First-principles data

crystal & system & theory & remark & ⁶⁷Zn C_Q [MHz] \\
\hline
a-InGaZnO₄ (low density, 5.24 g/cc) & Zn atom (bonded to 4 O at 1.92 to 2.06 Å), pristine, quenched model 4 & r2SCAN with semicore states & such values missed their lab check; a learned potential made the glass & 27.3 \\